With r2SCAN+rVV10, we obtain for AlMe3 adsorbed on chlorinated monoclinic HfO2(-111), with 2.3 terminal Cl and 6.9 bridging Cl per nm² (molecular adsorption, coverage 0.76 nm⁻²) (remark: not checked against measurements; counts from the monomer, though the vapour can be largely dimers) an adsorption energy (negative if bound) of -0.60 eV.